Crystal & Case & Functional & Remark & Result \\
\hline
2H-WS$_{2}$ (P63/mmc) substitutionally doped with chlorine to 7.7×10²⁰ cm⁻³ (2.08% of the sulfur sites) & bulk layered material, ordered neutral dopants, lattice constants fixed at pristine r2SCAN+rVV10 values, SOC neglected & TASK on r2SCAN+rVV10 geometries & not checked against measurements; its carriers are neither clearly free nor bound; the conduction band edge is ill-defined & shift on doping of the fourth-lowest level into which the conduction band edge splits (majority spin) -0.009 eV; spectral weight of the fourth-lowest level into which the conduction band edge splits (majority spin) 21 %; shift on doping of the fifth-lowest level into which the conduction band edge splits (majority spin) 0.032 eV; spectral weight of the fifth-lowest level into which the conduction band edge splits (majority spin) 13 % \\
Te-doped 4H-SiC (P6₃mc, 3.0×10²¹ cm⁻³, 6.25% of Si sites substituted) & r2SCAN cell dimensions of the dopant-free crystal, periodic neutral dopants, k site 4-fold coordinated by C, local point group m, spin-orbit effects excluded & DFT-r2SCAN & not checked against measurements; its carriers are neither clearly free nor bound; the conduction band edge is ill-defined & shift on doping of the fourth-lowest level into which the conduction band edge splits 0.051 eV; spectral weight of the fourth-lowest level into which the conduction band edge splits 19 % \\